Calculated properties

Crystal & System & Method & Remark & Result \\
\hline
methylated amorphous SiO2 (a model of SiOCH), with 2.8 Si-CH3 and 1.4 OH per nm² & reaction O-[C3H9Si]* + Ru(acac)2(CO)2 → O-Ru(acac)(CO)2* + [C3H9Si]acac (Ru(acac)2(CO)2 = bis(acetylacetonato)dicarbonylruthenium) at a full inhibitor layer of (dimethylamino)trimethylsilane (bound by SiMe3(NMe2) + H* → SiC3H9* + C2H7N; 0.7 per nm²), 1.45 nm² cell & r²SCAN+rVV10 & not checked against measurements; one patch of a glass that a learned potential made; the slab may have a lower form & transition-state energy (relative to the separated reactants) 2.40 eV; activation barrier (from the adsorbed state) 3.36 eV; reaction energy (from the separated reactants to the adsorbed products) 1.84 eV; reaction energy (from the separated reactants to the separated products) 1.91 eV \\
amorphous Al2SiO5 & reaction Si-O + H2O → Si-OH + H-O of one molecule with one Si-O bond, lowest found in a search over such bonds & r²SCAN+rVV10 & barely checked against measurements; a learned potential made the glass; probably about 0.2 eV too low, to judge by coupled cluster on molecules; the search is unsure in glasses with a metal; the attacked bond doesn't fully break & transition-state energy (relative to the free gas and the empty glass) -0.44 eV \\
amorphous Al2O3 with 7.2 OH per nm² & reaction O-[C4H12NSi]* + Ru(EtCp)2 → O-Ru(EtCp)* + [C4H12NSi]EtCp (Ru(EtCp)2 = bis(ethylcyclopentadienyl)ruthenium) at a full inhibitor layer of bis(dimethylamino)dimethylsilane (bound by SiMe2(NMe2)2 + H* → SiC4H12N* + C2H7N; 1.8 per nm²), 1.11 nm² cell & r²SCAN+rVV10 & not checked against measurements; from a constrained structure, not a true saddle; one patch of a glass that a learned potential made; the slab has a lower form & transition-state energy (relative to the separated reactants) 5.38 eV; activation barrier (from the adsorbed state) 6.09 eV \\
bare (0001) face of ruthenium & reaction CoCp(CO)2 → Co(C5H5)(CO)* + CO* (CoCp(CO)2 = dicarbonyl(cyclopentadienyl)cobalt) at a full inhibitor layer of aniline (bound by aniline → C6H6N* + ½ H2; 1.9 per nm²), less one molecule per cell,, 1.57 nm² supercell & rev-vdW-DF2//r²SCAN+rVV10 & not checked against measurements & transition-state energy (relative to the separated reactants) -3.01 eV; activation barrier (from the adsorbed state) 0.47 eV; reaction energy (from the separated reactants to the adsorbed products) -3.82 eV \\
bare (100) face of TiN & reaction Ru(EtCp)2 → C14H17Ru* + H* (by C-H scission, on the surface's metal atoms; Ru(EtCp)2 = bis(ethylcyclopentadienyl)ruthenium) at a full inhibitor layer of butanal (bound by butanal → C4H7O* + ½ H2; 5.6 per nm²), 1.78 nm² supercell & rev-vdW-DF2//r²SCAN+rVV10 & not checked against measurements; a higher saddle may lie on the way; an unconfirmed saddle & transition-state energy (relative to the separated reactants) 2.71 eV; activation barrier (from the adsorbed state) 3.39 eV; shift of the transition-state energy by the inhibitor (inhibited less uninhibited surface, each at its best site) 2.23 eV \\
amorphous Si2N2O surface model with NH2, OH and NH groups at respective areal densities of 1.7, 3.4 and 3.4 nm⁻² & reaction N-H* + Hf(NMe2)4 → N-Hf(NMe2)3* + HNMe2 (Hf(NMe2)4 = tetrakis(dimethylamido)hafnium), 1.18 nm² supercell & optB88-vdW//r²SCAN+rVV10 & r2SCAN+rVV10 missed its lab check on barriers; its edge-sharing tetrahedra may be unusually reactive; one patch of a glass that a learned potential made; the saddle may be that of another motion; the slab has a lower form & transition-state energy (relative to the separated reactants) -1.21 eV \\
bare (110) face of tungsten & reaction [C8H17O3P]H* + HfCp(NMe2)3 → [C8H17O3P]Hf(C5H5)(NMe2)2* + HNMe2 (HfCp(NMe2)3 = (cyclopentadienyl)tris(dimethylamido)hafnium) at a full inhibitor layer of octylphosphonic acid (bound by OctPO3H2 → PC8H18O3* + ½ H2; 5.4 per nm²), less one molecule per cell,, 1.48 nm² supercell & r²SCAN+rVV10 & not checked against measurements; from a constrained structure, not a true saddle; the reference layer relaxed to a lower form & transition-state energy (relative to the separated reactants) 6.81 eV; activation barrier (from the adsorbed state) 7.49 eV \\
amorphous HfO2 surface bearing 6.7 OH groups per nm² & reaction [C4H10N]* + HfCl4 → Cl* + [C4H10N]HfCl3 at a full inhibitor layer of butylamine (bound by BuNH2 + OH* → C4H10N* + H2O; 4.2 per nm²), less one molecule per cell,, 1.19 nm² supercell & rev-vdW-DF2//r²SCAN+rVV10 & not checked against measurements; from a constrained structure, not a true saddle; one patch of a glass that a learned potential made; the constraint may raise the top; the products lie above the transition state & transition-state energy (relative to the separated reactants) -0.77 eV \\
amorphous Si3N4 surface with 4.3 NH2 nm⁻² and 4.3 NH nm⁻² & reaction Ru(tmm)(CO)3 → Ru(tmm)(CO)2* + CO (Ru(tmm)(CO)3 = tricarbonyl(trimethylenemethane)ruthenium) at a full inhibitor layer of CF3COOH (bound by CF3COOH + NH2* → C2O2F3* + NH3; 3.4 per nm²), 1.16 nm² supercell & rev-vdW-DF2//r²SCAN+rVV10 & not checked against measurements; its edge-sharing tetrahedra may be unusually reactive; one patch of a glass that a learned potential made; the slab has a lower form & transition-state energy (relative to the separated reactants) 1.98 eV; activation barrier (from the adsorbed state) 2.40 eV; shift of the transition-state energy by the inhibitor (inhibited less uninhibited surface, each at its best site) 1.00 eV; reaction energy (from the separated reactants to the adsorbed products) 1.74 eV; reaction energy (from the separated reactants to the separated products) 1.86 eV \\
bare (110) face of molybdenum & reaction Mo(CO)6 → Mo(CO)5* + CO* at a full inhibitor layer of methanethiol (bound by MeSH → CH3S* + ½ H2; 7.8 per nm²), 1.54 nm² supercell & optB88-vdW//r²SCAN+rVV10 & not checked against measurements; from a constrained structure, not a true saddle & transition-state energy (relative to the separated reactants) 0.64 eV; activation barrier (from the adsorbed state) 1.18 eV; shift of the transition-state energy by the inhibitor (inhibited less uninhibited surface, each at its best site) 4.95 eV \\
clean Si(001)-2×1 with one Sn atom just underneath the site & reaction PH3(g) → PH2* + H* (dissociative adsorption) at the two atoms of one dimer (bare Si and bare Si), 2.36 nm² surface cell & HSE06-D3(BJ)//r²SCAN+rVV10 & r2SCAN+rVV10 missed its lab check on barriers & transition-state energy (relative to the separated reactants) -0.58 eV; reverse barrier 1.78 eV \\
amorphous phosphosilicate with a 1:8 phosphorus-to-silicon atom ratio (represented by Si32P4O74) & reaction Si-O + HF → Si-F + H-O of one molecule with one Si-O bond, mean of representative bonds, n = 3 & r²SCAN on r²SCAN+rVV10 geometries & barely checked against measurements; the glass is a bond-switching model; probably about 0.2 eV too low, to judge by coupled cluster on molecules; at some sites a higher saddle may lie on the way & transition-state energy (relative to the free gas and the empty glass) 1.31 eV; activation barrier (from the molecule's lowest state beside the bond) 1.70 eV \\
hydrogenated amorphous silicon nitride (SiN:H) with 20% H (modelled as Si44N62H26) & reaction Si-N + H2 → Si-H + H-N of one molecule with one Si-N bond, at one 1.71 Å bond picked as typical, with the attacked Si bonded to 4 N, and the leaving N to 3 Si at angles of 117° and 126° to the bond & rev-vdW-DF2 on r²SCAN+rVV10 geometries & barely checked against measurements; the glass is a bond-switching model; probably about 0.2 eV too low, to judge by coupled cluster on molecules; the attacked bond doesn't fully break & transition-state energy (relative to the free gas and the empty glass) 2.61 eV; activation barrier (from the molecule's lowest state beside the bond) 2.48 eV \\
amorphous-phase ZrO2 & reaction Zr-O + H2O → Zr-OH + H-O of one molecule with one Zr-O bond, mean of representative bonds, n = 3 & r²SCAN+rVV10 & barely checked against measurements; a learned potential made the glass; probably about 0.2 eV too low, to judge by coupled cluster on molecules; the search is unsure in glasses with a metal; at some sites the attacked bond doesn't fully break & transition-state energy (relative to the free gas and the empty glass) 1.55 eV \\
amorphous TiO2 surface bearing 4.1 OH groups per nm² & reaction O-[C6H11]* + MoCl5 → O-MoCl4* + [C6H11]Cl at a full inhibitor layer of 3-hexyne (bound by hexyne + H* → C6H11*; 2.7 per nm²), less one molecule per cell,, 1.46 nm² supercell & rev-vdW-DF2//r²SCAN+rVV10 & not checked against measurements; an unconfirmed saddle; one patch of a glass that a learned potential made & transition-state energy (relative to the separated reactants) 0.18 eV; activation barrier (from the adsorbed state) 1.34 eV \\
bare TiSi2(001) in the C54 phase & reaction [C4H9S]* + Hf(NMe2)4 → NMe2* + [C4H9S]Hf(NMe2)3 (Hf(NMe2)4 = tetrakis(dimethylamido)hafnium) at a full inhibitor layer of butanethiol (bound by BuSH → C4H9S* + H*; 5.1 per nm²), less one molecule per cell,, 1.57 nm² supercell & optB88-vdW//r²SCAN+rVV10 & not checked against measurements; from a constrained structure, not a true saddle; the slab has a lower form; the true top may be higher & transition-state energy (relative to the separated reactants) 1.43 eV; activation barrier (from the adsorbed state) 2.34 eV \\
AlN(0001) with 3/4 ML NH2 and 1/4 ML NH3 on the top-layer Al atoms & reaction N-H* + MoO2Cl2 → N-MoOCl2(OH)*, 1.00 nm² supercell & r²SCAN+rVV10 & this method missed its lab check on barriers; a higher saddle may lie on the way; other bonds change too; the polar slab has an unscreened field & transition-state energy (relative to the separated reactants) -0.45 eV \\
amorphous-phase MgSiO3 & reaction Si-O + HF → Si-F + H-O of one molecule with one Si-O bond, at one typical 1.61 Å bond of the attacked SiO4 unit, leaving O shared by 2 Si and 1 Mg, its other bonds at 126° and 130° to this one & r²SCAN on r²SCAN+rVV10 geometries & barely checked against measurements; a learned potential made the glass; other bonds change too; probably about 0.2 eV too low, to judge by coupled cluster on molecules; the search is unsure in glasses with a metal; the attacked bond doesn't fully break; a higher saddle may lie on the way & transition-state energy (relative to the free gas and the empty glass) 1.40 eV \\